Computed values

## LiHgO in I4/mmm
DFT (r2SCAN) results
volume: 17.0 Å³ per atom

## ThMn2B2 in Fddd
DFT (r2SCAN) results
volume: 14.1 Å³ per atom

## SmInSn₂ in P4/mmm
DFT (PBEsol) results
volume: 25.1 Å³ per atom

## ordered Ta₀.₅Nb₀.₅SCl₃ in P1̄
r2SCAN+rVV10 results
volume: 25.3 Å³ per atom

## LiLuF₄ in I4₁/a
DFT (r2SCAN) results
volume: 11.5 Å³ per atom

## MnCoSb₂ in P3̄m1
r2SCAN+rVV10 results
volume: 18.7 Å³ per atom

## ScTi₃Cl₈ in P2
r2SCAN+U+rVV10 results
volume: 22.6 Å³ per atom

## Ta₈W₃Re₅S₂ in P4mm
r2SCAN+rVV10 results
volume: 16.4 Å³ per atom

## EuSbO4 in P2/c
DFT (r2SCAN) results
volume: 13.3 Å³ per atom

## Cs₂TlSrBr₅ in Cmc2₁
DFT (r2SCAN) results
volume: 42.1 Å³ per atom

## Lu₂O₂IF in Cmcm
HSEsol results
volume: 20.1 Å³ per atom

## Ca2MnSbO6 in P21/m
r2SCAN+U results
volume: 11.8 Å³ per atom